Relaxed structures from a DFT study of Ni on Ga's site at the Ga core of the 90° Shockley partial in GaP (F-43m)

They can include metastable forms and reference structures, such as a clean host or a free molecule. Learned potentials proposed many of the starting structures, and made any amorphous part.

The defect in the dipole's cell (Ga287NiP288, charge +2, net moment 1 μB), relaxed in r2SCAN:
576
Lattice="18.8726 -18.9398 0.0166 21.1277 18.9398 -0.0294 0 0 15.4207" pbc="T T T"
P 15.077 -13.016 0.011
P 21.757 -13.012 0.009
Ga 17.308 -12.221 0.011
P 10.559 -9.868 0.019
P 17.277 -9.856 0.01
P 23.927 -9.843 0.007
Ga 12.799 -9.053 0.007
Ga 19.507 -9.071 0.008
Ga 26.143 -9.074 0.004
P 19.542 -6.706 0.009
P 26.161 -6.72 0.008
Ga 28.377 -5.959 0.024
Ga 8.292 -5.869 0.007
Ga 15.091 -5.902 0.008
Ga 21.771 -5.916 0.006
P 21.889 -3.551 0.003
P 28.439 -3.592 0.017
P 34.839 -3.645 -0.008
P 15.198 -3.536 0.011
Ga 17.472 -2.761 0.009
Ga 24.12 -2.757 -0.004
P 3.297 -0.416 0.021
P 17.761 -0.406 0.026
Ga 20.017 0.402 0
Ga 7.816 0.461 0.004
P 34.086 2.711 0.002
P 20.316 2.755 0.001
Ga 15.959 3.574 -0.007
Ga 22.565 3.559 -0.004
Ga 36.313 3.562 -0.013
P 16.044 5.923 0.006
P 22.678 5.919 -0.001
P 29.43 5.857 0.032
Ga 18.26 6.704 -0.001
Ga 24.922 6.701 0.002
Ga 31.678 6.678 -0.001
P 11.674 9.064 -0.007
P 18.288 9.061 0.003
P 24.961 9.07 -0.003
Ga 13.884 9.821 0.029
Ga 20.501 9.857 -0.006
Ga 27.2 9.864 0.007
P 20.465 12.22 -0.011
P 27.186 12.242 -0.011
Ga 16.054 12.947 -0.006
Ga 22.68 13.009 -0.016
Ga 18.131 16.149 -0.023
Ga 13.205 0.593 0.132
Ga 29.414 3.468 0.087
P 13.856 12.165 0.07
Ga 30.662 -2.892 0.225
P 31.266 -0.6 0.748
Ni 11.016 0.545 1.496
P 33.334 -0.601 1.639
P 11.731 -3.425 1.843
P 10.588 2.724 1.824
P 16.335 -16.172 1.933
Ga 18.55 -15.369 1.935
P 18.434 -13.013 1.935
P 25.057 -12.986 1.923
Ga 13.915 -12.258 1.94
Ga 20.649 -12.222 1.933
P 13.91 -9.871 1.936
P 20.616 -9.863 1.933
P 27.227 -9.868 1.928
Ga 16.153 -9.072 1.939
Ga 22.829 -9.069 1.934
Ga 29.443 -9.132 1.933
Ga 9.438 -9.048 1.948
P 29.433 -6.801 1.939
P 16.191 -6.697 1.943
P 22.857 -6.713 1.931
P 9.447 -6.65 1.935
Ga 18.439 -5.917 1.937
Ga 25.074 -5.938 1.93
Ga 11.695 -5.825 1.899
P 4.827 -3.55 1.936
P 18.557 -3.551 1.94
P 25.164 -3.577 1.923
Ga 33.754 -2.923 1.933
Ga 7.066 -2.756 1.949
Ga 20.808 -2.754 1.926
Ga 27.378 -2.823 1.938
Ga 14.056 -2.723 1.913
P 27.701 -0.464 1.866
P 6.72 -0.388 1.913
P 21.114 -0.399 1.908
Ga 4.405 0.414 1.911
Ga 16.669 0.406 1.936
Ga 23.387 0.403 1.858
Ga 37.767 0.41 1.89
P 4.097 2.768 1.915
P 16.992 2.754 1.927
P 23.685 2.754 1.911
Ga 32.841 3.429 1.931
Ga 19.228 3.548 1.924
Ga 25.97 3.517 1.918
Ga 6.267 3.613 1.872
Ga 12.688 3.681 1.918
P 32.795 5.832 1.918
P 19.344 5.909 1.927
P 26.049 5.89 1.924
P 12.755 6.002 1.928
Ga 8.386 6.734 1.891
Ga 14.975 6.716 1.937
Ga 21.57 6.707 1.925
P 21.609 9.071 1.924
P 28.333 9.055 1.936
Ga 17.19 9.843 1.932
Ga 23.837 9.861 1.922
P 17.153 12.197 1.931
P 23.812 12.228 1.914
Ga 19.351 12.999 1.918
Ga 26.041 13.021 1.916
P 19.243 15.36 1.904
Ga 21.436 16.165 1.899
P 21.129 18.529 1.898
Ga 31.63 -6.053 2.042
P 14.368 -0.367 1.961
Ga 28.307 6.663 1.963
P 14.985 9.058 1.951
P 30.49 2.651 2.066
P 31.589 -3.715 2.174
Ga 29.856 0.363 2.375
P 10.957 -0.265 3.62
Ga 26.591 0.381 3.744
Ga 34.307 0.385 3.713
Ga 9.582 3.611 3.734
P 12.811 -6.643 3.843
Ga 24.112 -2.769 3.846
Ga 10.668 -2.639 3.813
P 3.346 -0.411 3.841
P 24.379 -0.412 3.817
P 36.608 -0.416 3.757
Ga 1.096 0.405 3.833
Ga 20.018 0.402 3.844
P 34.057 2.734 3.836
P 13.715 2.802 3.837
P 20.321 2.755 3.845
P 7.344 2.901 3.846
Ga 36.307 3.55 3.823
Ga 22.573 3.55 3.839
P 22.684 5.916 3.846
P 9.477 5.957 3.816
Ga 24.928 6.701 3.848
P 24.97 9.076 3.847
P 20.463 12.215 3.845
P 27.209 12.265 3.843
Ga 22.677 13.005 3.84
P 22.567 15.368 3.828
Ga 18.131 16.168 3.823
P 19.667 -16.176 3.86
Ga 21.866 -15.371 3.86
P 15.072 -13.027 3.861
P 21.754 -13.019 3.861
Ga 17.305 -12.23 3.861
Ga 23.953 -12.224 3.856
P 10.558 -9.877 3.872
P 17.279 -9.866 3.861
P 23.914 -9.876 3.859
Ga 19.508 -9.077 3.86
Ga 26.121 -9.11 3.853
Ga 12.792 -9.039 3.857
P 26.119 -6.772 3.858
P 19.546 -6.714 3.858
Ga 28.338 -6.086 3.865
Ga 15.074 -5.876 3.865
Ga 21.771 -5.919 3.856
Ga 8.325 -5.831 3.867
P 28.328 -3.767 3.852
P 21.886 -3.558 3.85
P 34.846 -3.62 3.876
P 15.155 -3.498 3.87
P 8.331 -3.417 3.861
Ga 3.65 -2.778 3.856
Ga 17.447 -2.745 3.86
P 17.727 -0.389 3.878
Ga 13.329 0.463 3.896
Ga 7.329 0.611 3.876
P 27.068 2.71 3.87
Ga 15.944 3.555 3.861
P 16.038 5.912 3.864
P 29.424 5.851 3.917
Ga 18.256 6.696 3.856
Ga 31.678 6.665 3.855
Ga 11.671 6.754 3.854
P 11.664 9.084 3.861
P 18.286 9.053 3.856
Ga 13.889 9.806 3.887
Ga 20.498 9.853 3.852
Ga 27.211 9.876 3.857
P 13.871 12.141 3.927
Ga 16.053 12.962 3.865
Ga 29.398 3.462 3.984
Ga 30.444 -2.921 4.104
P 29.872 -0.614 4.647
P 27.794 -0.606 5.512
P 33.427 -0.466 5.689
Ga 37.743 0.401 5.694
Ga 10.473 0.629 5.652
Ga 8.384 6.736 5.748
P 21.142 18.538 5.722
P 16.314 -16.179 5.781
Ga 18.538 -15.379 5.785
P 18.426 -13.02 5.79
P 25.053 -12.978 5.794
Ga 13.95 -12.222 5.79
Ga 20.642 -12.23 5.79
P 20.608 -9.87 5.789
P 27.228 -9.862 5.779
P 13.927 -9.848 5.78
Ga 9.438 -9.055 5.801
Ga 16.167 -9.063 5.785
Ga 22.821 -9.077 5.784
Ga 29.439 -9.11 5.807
P 29.433 -6.776 5.813
P 9.446 -6.657 5.797
P 16.203 -6.694 5.778
P 22.845 -6.723 5.786
Ga 25.061 -5.961 5.785
Ga 18.448 -5.914 5.782
Ga 11.699 -5.839 5.784
P 4.815 -3.562 5.783
P 18.567 -3.552 5.773
P 25.129 -3.609 5.783
P 11.741 -3.436 5.781
Ga 27.339 -2.914 5.762
Ga 7.046 -2.769 5.771
Ga 20.815 -2.754 5.775
Ga 33.737 -2.831 5.789
Ga 14.058 -2.676 5.819
P 6.633 -0.401 5.821
P 21.112 -0.4 5.765
Ga 4.361 0.415 5.78
Ga 16.625 0.412 5.818
Ga 23.355 0.413 5.755
P 4.092 2.771 5.774
P 17.01 2.758 5.786
P 23.666 2.762 5.774
P 10.558 2.919 5.76
Ga 19.243 3.547 5.775
Ga 25.936 3.543 5.771
Ga 32.924 3.537 5.803
Ga 6.259 3.624 5.808
Ga 12.782 3.654 5.792
P 19.352 5.911 5.781
P 26.037 5.908 5.783
P 32.845 5.903 5.78
P 12.763 5.985 5.78
Ga 14.982 6.72 5.798
Ga 21.578 6.704 5.776
Ga 28.292 6.685 5.819
P 14.988 9.061 5.813
P 21.612 9.069 5.777
P 28.327 9.067 5.792
Ga 17.196 9.839 5.785
Ga 23.839 9.854 5.775
P 17.163 12.189 5.782
P 23.809 12.222 5.768
Ga 19.355 13.009 5.771
Ga 26.036 13.01 5.768
P 19.245 15.372 5.755
Ga 21.442 16.174 5.755
Ga 31.64 -6.041 5.866
P 31.608 -3.7 5.95
P 14.299 -0.31 5.908
P 30.687 2.699 5.925
Ga 31.286 0.406 6.229
P 9.787 -0.429 7.57
P 24.52 -0.407 7.627
Ga 26.833 0.386 7.581
Ga 34.546 0.371 7.569
P 19.658 -16.177 7.712
Ga 21.857 -15.374 7.721
P 15.078 -13.017 7.721
P 21.757 -13.015 7.716
Ga 17.31 -12.222 7.721
Ga 23.949 -12.188 7.715
P 10.559 -9.87 7.731
P 17.278 -9.856 7.717
P 23.926 -9.84 7.712
Ga 12.802 -9.063 7.711
Ga 19.508 -9.07 7.717
Ga 26.139 -9.067 7.705
P 12.84 -6.682 7.69
P 19.542 -6.705 7.715
P 26.16 -6.714 7.713
Ga 28.376 -5.956 7.733
Ga 8.267 -5.908 7.727
Ga 15.097 -5.903 7.707
Ga 21.771 -5.914 7.713
P 28.438 -3.59 7.727
P 34.842 -3.641 7.703
P 8.187 -3.54 7.727
P 15.215 -3.537 7.696
P 21.887 -3.548 7.708
Ga 3.672 -2.765 7.722
Ga 17.487 -2.755 7.705
Ga 24.118 -2.756 7.703
Ga 10.429 -2.748 7.655
P 3.368 -0.4 7.739
P 17.801 -0.403 7.688
P 36.758 -0.42 7.656
Ga 1.092 0.403 7.699
Ga 20.041 0.405 7.683
P 27.102 2.73 7.675
P 34.088 2.712 7.712
P 7.353 2.809 7.714
P 20.327 2.758 7.705
P 13.831 2.903 7.728
Ga 16.023 3.623 7.722
Ga 22.57 3.559 7.702
Ga 36.316 3.561 7.696
Ga 9.503 3.685 7.706
P 22.68 5.919 7.708
P 29.429 5.856 7.743
P 9.47 6.008 7.686
P 16.081 5.962 7.723
Ga 11.684 6.745 7.71
Ga 18.288 6.73 7.712
Ga 24.921 6.697 7.712
Ga 31.677 6.676 7.71
P 11.674 9.074 7.709
P 18.303 9.081 7.715
P 24.956 9.064 7.709
Ga 13.886 9.828 7.743
Ga 27.192 9.849 7.72
Ga 20.513 9.871 7.706
P 20.473 12.232 7.7
P 27.167 12.222 7.705
Ga 16.057 12.951 7.705
Ga 22.688 13.018 7.697
P 22.583 15.382 7.684
Ga 18.135 16.152 7.687
Ga 7.609 0.456 7.786
Ga 29.412 3.467 7.797
P 13.858 12.171 7.782
Ga 30.661 -2.892 7.935
Ga 13.384 0.608 7.945
P 31.265 -0.599 8.459
Ga 11.195 0.612 9.097
P 33.334 -0.598 9.349
P 11.788 -3.459 9.524
P 16.339 -16.171 9.643
Ga 18.556 -15.37 9.647
P 18.436 -13.013 9.645
P 25.045 -12.972 9.631
Ga 13.916 -12.259 9.649
Ga 20.652 -12.223 9.646
P 13.912 -9.872 9.644
P 20.616 -9.863 9.643
P 27.219 -9.838 9.635
Ga 16.155 -9.071 9.647
Ga 22.829 -9.067 9.643
Ga 29.441 -9.121 9.646
P 29.433 -6.791 9.65
P 16.193 -6.696 9.647
P 22.855 -6.71 9.641
P 9.454 -6.648 9.649
Ga 18.441 -5.914 9.644
Ga 25.072 -5.936 9.64
Ga 11.716 -5.847 9.595
P 25.16 -3.574 9.633
P 18.562 -3.547 9.645
Ga 33.755 -2.92 9.643
Ga 27.375 -2.822 9.647
Ga 14.132 -2.705 9.613
Ga 20.811 -2.749 9.634
P 27.694 -0.462 9.576
P 21.117 -0.395 9.613
Ga 23.388 0.404 9.567
Ga 37.785 0.412 9.596
P 4.079 2.763 9.63
P 17.049 2.763 9.643
P 23.687 2.756 9.622
P 10.569 2.85 9.581
Ga 32.841 3.429 9.641
Ga 25.97 3.518 9.629
Ga 6.235 3.627 9.622
Ga 19.262 3.561 9.64
Ga 12.732 3.698 9.626
P 32.795 5.832 9.629
P 19.364 5.92 9.639
P 26.05 5.891 9.635
P 12.774 6.018 9.647
Ga 14.991 6.734 9.649
Ga 21.584 6.716 9.637
Ga 8.363 6.772 9.605
P 21.617 9.08 9.635
P 28.335 9.056 9.648
Ga 17.198 9.854 9.644
Ga 23.843 9.868 9.635
P 17.159 12.206 9.642
P 23.817 12.236 9.628
Ga 19.357 13.007 9.63
Ga 26.045 13.034 9.634
P 19.249 15.367 9.615
Ga 21.444 16.171 9.612
P 21.157 18.536 9.603
Ga 9.44 -9.046 9.663
P 4.835 -3.537 9.657
Ga 7.064 -2.7 9.686
P 14.639 -0.385 9.666
Ga 4.462 0.412 9.685
Ga 16.834 0.402 9.651
Ga 28.308 6.663 9.675
P 14.993 9.072 9.664
Ga 31.631 -6.048 9.753
P 6.744 -0.336 9.797
P 30.489 2.651 9.776
P 31.59 -3.711 9.885
Ga 29.852 0.363 10.084
P 11.37 -0.377 11.242
Ga 34.31 0.387 11.42
Ga 10.757 -2.665 11.489
P 24.372 -0.41 11.533
P 36.614 -0.413 11.459
Ga 26.586 0.381 11.458
P 34.059 2.735 11.545
P 13.753 2.772 11.53
P 7.293 2.885 11.549
Ga 36.309 3.551 11.533
Ga 9.469 3.697 11.498
P 9.469 6.024 11.516
P 22.569 15.372 11.542
Ga 18.133 16.17 11.533
P 19.664 -16.176 11.576
Ga 21.865 -15.375 11.582
P 15.073 -13.025 11.573
P 21.753 -13.02 11.575
Ga 17.307 -12.228 11.571
Ga 23.951 -12.219 11.574
P 10.561 -9.877 11.584
P 17.279 -9.862 11.572
P 23.911 -9.871 11.571
Ga 19.509 -9.074 11.571
Ga 26.117 -9.103 11.57
Ga 12.796 -9.042 11.568
P 26.117 -6.766 11.571
P 19.543 -6.71 11.57
P 12.819 -6.649 11.552
Ga 28.336 -6.082 11.577
Ga 15.082 -5.882 11.576
Ga 21.77 -5.917 11.568
Ga 8.341 -5.789 11.578
P 28.326 -3.764 11.563
P 21.882 -3.555 11.564
P 34.848 -3.617 11.586
P 15.18 -3.508 11.583
P 8.368 -3.369 11.576
Ga 3.651 -2.766 11.575
Ga 24.109 -2.769 11.559
Ga 17.469 -2.744 11.575
P 3.351 -0.402 11.585
P 17.8 -0.393 11.625
Ga 1.107 0.406 11.556
Ga 13.558 0.394 11.581
Ga 20.064 0.403 11.578
P 27.067 2.71 11.582
P 20.339 2.759 11.566
Ga 15.958 3.557 11.558
Ga 22.584 3.555 11.556
P 16.051 5.914 11.572
P 22.692 5.921 11.561
P 29.425 5.852 11.629
Ga 18.264 6.7 11.565
Ga 24.934 6.708 11.561
Ga 31.678 6.666 11.566
Ga 11.674 6.771 11.563
P 11.669 9.099 11.57
P 18.291 9.057 11.567
P 24.977 9.084 11.559
Ga 13.892 9.815 11.598
Ga 20.502 9.857 11.563
Ga 27.218 9.89 11.567
P 13.874 12.148 11.638
P 20.466 12.219 11.557
P 27.225 12.282 11.555
Ga 16.056 12.966 11.576
Ga 22.68 13.01 11.553
Ga 29.398 3.462 11.695
Ga 30.443 -2.919 11.814
Ga 7.777 0.584 11.781
P 29.87 -0.612 12.357
Ga 10.008 0.604 12.826
P 27.793 -0.606 13.224
P 33.428 -0.465 13.396
Ga 37.734 0.402 13.403
P 10.516 2.852 13.387
Ga 12.704 3.613 13.432
P 21.125 18.536 13.43
P 16.312 -16.178 13.494
Ga 18.536 -15.378 13.499
P 18.425 -13.018 13.502
P 25.052 -12.975 13.511
Ga 13.95 -12.218 13.502
Ga 20.643 -12.228 13.501
P 20.608 -9.868 13.501
P 27.226 -9.856 13.497
P 13.926 -9.843 13.496
Ga 16.167 -9.061 13.499
Ga 22.821 -9.077 13.499
Ga 29.439 -9.107 13.518
Ga 9.44 -9.045 13.51
P 29.433 -6.773 13.524
P 16.202 -6.693 13.497
P 22.844 -6.722 13.499
P 9.455 -6.646 13.502
Ga 25.061 -5.962 13.5
Ga 18.447 -5.914 13.499
Ga 11.709 -5.839 13.494
P 4.828 -3.552 13.49
P 18.566 -3.552 13.499
P 25.129 -3.609 13.496
P 11.767 -3.447 13.492
Ga 27.339 -2.913 13.474
Ga 20.815 -2.755 13.496
Ga 33.737 -2.83 13.498
Ga 7.048 -2.7 13.487
Ga 14.074 -2.702 13.527
P 21.118 -0.401 13.509
Ga 4.375 0.409 13.54
Ga 16.662 0.409 13.549
Ga 23.36 0.413 13.483
P 4.09 2.768 13.496
P 17.007 2.755 13.495
P 23.67 2.763 13.493
Ga 19.242 3.547 13.49
Ga 25.938 3.545 13.486
Ga 32.925 3.537 13.513
Ga 6.26 3.623 13.493
P 19.351 5.909 13.493
P 26.04 5.911 13.496
P 32.846 5.904 13.491
P 12.753 5.956 13.472
Ga 8.38 6.743 13.466
Ga 14.966 6.705 13.496
Ga 21.577 6.705 13.488
Ga 28.295 6.69 13.53
P 14.983 9.049 13.521
P 21.613 9.069 13.488
P 28.331 9.074 13.502
Ga 17.19 9.832 13.494
Ga 23.841 9.858 13.486
P 17.16 12.183 13.492
P 23.814 12.225 13.478
Ga 19.351 13.005 13.481
Ga 26.042 13.023 13.476
P 19.24 15.369 13.466
Ga 21.435 16.172 13.465
Ga 31.64 -6.039 13.577
P 6.596 -0.37 13.584
P 14.345 -0.342 13.644
P 30.688 2.7 13.635
P 31.608 -3.698 13.66
Ga 31.287 0.406 13.937
P 10.157 -0.26 15.087
Ga 10.477 -2.629 15.345
P 24.528 -0.409 15.345
Ga 26.839 0.386 15.294
Ga 34.542 0.37 15.279
P 19.656 -16.175 15.428
Ga 21.858 -15.37 15.425
Ga 23.952 -12.191 15.425
P 12.831 -6.669 15.416
P 8.233 -3.486 15.415
Ga 3.662 -2.773 15.421
P 36.751 -0.422 15.365
Ga 1.048 0.402 15.415
P 27.106 2.73 15.387
P 7.376 2.798 15.398
P 13.723 2.877 15.407
Ga 9.539 3.635 15.367
P 9.482 5.972 15.387
Ga 11.681 6.733 15.401
P 22.573 15.372 15.393
